Simulation summary

Formula  Symmetry  Functional  Result
ThPaNi2As2  P-3m1  r2SCAN  density of states at the Fermi level with spin-orbit coupling 0.74 per eV per atom
Pt5 Rh1  No. 65  r2SCAN  density of states at the Fermi level with spin-orbit coupling 1.26 per eV per atom; atomization energy per atom with SOC 5.18 eV per atom